First-principles data

DFT (r2SCAN) run on InGaZnO4 (amorphous), O atom (bonded to 1 In, 1 Ga and 1 Zn; 2.95 Å from the defect) at interstitial H (charge +1; as a hydroxyl; nearest metals Zn at 2.3 Å, Zn at 2.4 Å, Zn at 2.5 Å, In at 2.5 Å and In at 2.7 Å) (remark: such values missed their lab check; a learned potential made the glass) finished: quadrupole coupling C_Q of ¹⁷O = 4.37 MHz, field-gradient asymmetry η = 0.64
optB88-vdW//rev-vdW-DF2 run on reaction MoCp2* → Mo(Cp)* + (Cp)* on Mo(321) (remark: this method puts whole depositions too far uphill) finished: reaction energy (each species adsorbed separately) = -0.51 eV